Calculated properties

[DFT-HSE06] near-interfacial Na_i defect in an a-Al2O3/a-InGa3Zn2O8 stack, 1.5 Å into the amorphous InGa3Zn2O8 from interface 2, bonded to 5 O + 1 Zn at charge +1 (remark: one site in one model; the defect moves or rebonds away from this site): total spin magnetisation in charge state +1 = 0.00 μ_B, shortest bond length of the Na atom, to O, charge state +1 = 2.247 angstrom, IAO charge of the Na atom, charge state +1 = 0.82 e